DFT results

polar orthorhombic (Pca21) Hf0.5Zr0.5O2 with N on 3.12% of the anion sites and compensating vacancies on 1.56% of the O sites, (001) film at 0% biaxial strain, one quasi-random Hf16Zr16O61N2 cell, uniform polarization reversal with the polar and spacer layers swapping roles by r²SCAN+rVV10 (remark: this method missed its lab check; real films switch at far lower fields) => theoretical intrinsic coercivity from the steepest slope of the polarization-reversal path, forward 12.6 MV/cm, backward-switching intrinsic Ec, from the steepest gradient of the energy–polarization path 8.7 MV/cm
InAlP2:Sn (P-4m2, 12.5% of In sites, [Sn] = 1.4×10²¹ cm⁻³), neutral dopants arranged periodically in an ordered alloy, fixed undoped r2SCAN cell, without spin-orbit interaction by LAK on r²SCAN geometries (remark: not checked against measurements; its carriers are neither clearly free nor bound) => ΔE_VBM (doped minus undoped, host cores aligned) -0.056 eV, Bloch spectral weight of the VB edge 98 %, VBM weight on Sn 1.2 %, minority-minus-majority spin splitting of the valence band maximum (VBM) 0.023 eV, doping-induced conduction band edge shift (aligned at the host cores) -0.106 eV, spectral weight PKm(k) of the conduction band edge state 98 %